DFT results

hexagonal TaW4CN4 (P-6m2, hexagonal), (0001) in-plane biaxial strain of +1% by PET-OMAD-S (machine-learned potential) -> average volume per atom 10.4 Å³/atom
TiPt4Te6Se4 (P3m1), +1.2% biaxial strain in the (0001) plane by rev-vdW-DF2 -> lattice parameter along the a axis 3.956 Å, lattice constant c 26.46 Å, ρ 8.842 g/cm³, mean nearest-neighbour distance 2.667 Å, shortest Te–X distance (X in the first shell) 2.661 Å, d_max from Te to its first coordination shell 2.809 Å